First-principles data

InN (10-10) surface, otherwise clean, reaction Ga(CH3)2* + H* → GaCH3* + CH4(g) (elimination from an adsorbed fragment; the group's CH3 leaves with the other site's H) at two bonded surface atoms (In-H and N-Ga(CH3)2), 1.61 nm² simulation cell by r2SCAN+rVV10 (remark: a carrier lies partly on the slab's underside; the surface rearranged as it relaxed) -> d(C–H) at the TS (bond formed) 1.48 angstrom, d(Ga–C) at the TS (bond cleaved) 2.20 angstrom, d(In–H) at the TS (bond cleaved) 1.96 angstrom, lower-bound estimate of the transition structure's imaginary frequency 1255 1/cm
otherwise clean InAs(001)-β2(2×4) surface, reaction C2H5* + H* → C2H6(g) (recombinative desorption) at a threefold atom at the trench's edge and the dimer atom that it bears (In-C2H5 and As-H), 2.96 nm² simulation cell by r2SCAN+rVV10 -> d(C–H) at the TS (bond formed) 1.66 angstrom, d(In–C) at the TS (bond cleaved) 2.37 angstrom, d(As–H) at the TS (bond cleaved) 1.78 angstrom, lower-bound estimate of the transition structure's imaginary frequency 1214 1/cm